Sr2PdAl(11-20) [R3m], 4.4-Å-thick slab by PET-OMat-S (machine-learned potential) -> surface energy 0.53 J m⁻²
ScHfP2(110) [I4_1/amd], 7.4-Å-thick slab by r²SCAN+SOC -> surface energy 1.70 J m⁻²
SrSn2Ge2(10-11) [P-3m1], 10.6-Å-thick slab by HSE12s+SOC (remark: doubtful: it includes the strain energy of another functional's geometry) -> surface energy 0.44 J m⁻²
Sc5SiTe4 [I4/m], (100) surface, 13.6 Å film by DFT (r2SCAN) -> surface energy 0.86 J m⁻²
KTlCl2(110) [Fm-3m], 8.0-Å-thick slab by DFT (PBEsol) -> surface energy 0.19 J m⁻²
V5Pd(100) [C2/m], 4.4-Å-thick slab by DFT (r2SCAN) (remark: doubtful) -> surface energy 2.63 J m⁻²
rutile-type MoO2(110), 13.9-Å-thick slab by HISS (remark: doubtful: it includes the strain energy of another functional's geometry) -> surface energy 1.53 J m⁻²
AgTlO2(11-20) [R-3m], 6.9-Å-thick slab by PET-OMAD-S (machine-learned potential) -> surface energy 0.55 J m⁻²
Ti3Co2Cu [P-3m1], (10-10) surface, 7.2 Å film by SevenNet-l3i5 (machine-learned potential) -> surface energy 1.73 J m⁻²
RuSnSe(100) [P2_1/c], 11.8-Å-thick slab by PET-OMAD-S (machine-learned potential) -> surface energy 0.88 J m⁻²
Sc4O5 [I4/m], (001) surface, 6.5 Å film by DFT (PBEsol) -> surface energy 1.01 J m⁻²
Cd2OSe(100) [Cmc2_1], 3.7-Å-thick slab by r²SCAN+D3(BJ)-ATM (remark: doubtful: it includes the strain energy of another functional's geometry) -> surface energy 0.47 J m⁻²